1. V_O in the a-Al₂O₃/Mo(110) stack (two Mo(110) electrodes, O excess of 6.2 nm⁻²), 3-fold Al-coordinated site in a-Al₂O₃, 3.9 Å from the electrode's outermost plane at interface 2, 8.9×10¹³ cm⁻²: r²SCAN (remark: one site in one model) Bader charge transfer from defect to electrode, in electrons gained by the electrode 1.02, smallest Al-Al separation across the vacancy 3.00 angstrom
2. interstitial Cl in a stack of amorphous SiO₂ sandwiched between Ru(0001) electrodes, with an excess of 1.1 O per nm², distance to the outermost electrode plane 1.9 Å, interface 1, sheet density 10.5×10¹³ cm⁻²: HSE (remark: one site in one model; run without spin) Bader charge transfer from defect to electrode, in electrons gained by the electrode -0.47, net Bader charge of the Cl atom -0.46 e